Simulation summary

compound & space group & case & method & remark & energy relative to the P-6m2 order with 40% unlike pairs [meV/atom] \\
\hline
NbTaGa$_2$N$_4$ & P3m1 & P3m1 ordering, 10% unlike pairs & LAK & doubtful: it includes the strain energy of another functional's geometry & 107.0 \\